Computed values

Formula	Space group	Method	Result
RuNaP2O7	C2, monoclinic	r2SCAN	site moments (Ru) 0.63 μB
RhCu3Ba2F12	R-3m, rhombohedral	r2SCAN	site moments (Cu) 0.53 μB
NpSrKO4	I4mm, tetragonal	r2SCAN	site moments (Np) 1.72 μB
RhCu3Rb2F12	R-3m, rhombohedral	r2SCAN	site moments (Rh) 0.32 μB
NpPb2TeO8	P21/c, monoclinic	r2SCAN	site moments (Np) 0.86 μB
AlRuU	P-62m, hexagonal	r2SCAN	site moments (U) 1.90 μB
Na3RhPu3S8	R-3m	r2SCAN	site moments (Rh) 0.03 μB; site moments (Pu) 4.51 μB
Co4Fe3V2	C2/m, monoclinic	r2SCAN	site moments (V) -1.21 μB
Fe10Cr2Y	Immm, orthorhombic	r2SCAN	site moments (Y) -0.35 μB
Cs3Pu3SbS8	R-3m	r²SCAN+rVV10	site moments (Pu) 4.51 μB
PuFeCsCl6	C2, monoclinic	r²SCAN+U+rVV10	site moments (Fe) -3.61 μB; site moments (Pu) 4.70 μB
RuCuCa2O6	P21/c, monoclinic	r²SCAN+U	site moments (Cu) -0.84 μB; site moments (Ru) 1.34 μB
RuTiC	P-62m, hexagonal	r2SCAN	site moments (Ru) 0.06 μB
NbTe2	Fmm2	r²SCAN+rVV10	site moments (Nb) 0.61 μB
Sr3Ba2Ge4	P21/c, monoclinic	r2SCAN	site moments (Ba) 0.05 μB
MnCrWV	F-43m, cubic	r2SCAN	site moments (V) -1.10 μB; site moments (W) -0.38 μB; site moments (Cr) 0.92 μB; site moments (Mn) 1.16 μB
Ti5PtSb2	I4/mcm	r2SCAN	site moments (Pt) 0.08 μB
PuNaKBr6	P-31c, trigonal	r²SCAN+U	site moments (Pu) 4.03 μB; site moments (Br) -0.04 μB
Fe10ZrB3	Fm-3m, cubic	r2SCAN	site moments (Zr) -0.49 μB; site moments (B) -0.22 μB
Bi3InBa2Li4	P-4m2, tetragonal	r²SCAN+rVV10	site moments (Ba) 0.03 μB; site moments (In) 0.13 μB
Ga4Ti3Sc	Pmma, orthorhombic	r2SCAN	site moments (Sc) 0.34 μB
PuY3Rb4Se8	R-3m, rhombohedral	r²SCAN+rVV10	site moments (Pu) 4.82 μB
CrMgAgF6	P-31c, trigonal	r²SCAN+U	site moments (Cr) 2.42 μB
ZnMgYCa	P4mm, tetragonal	r2SCAN	site moments (Y) 0.14 μB; site moments (Mg) 0.04 μB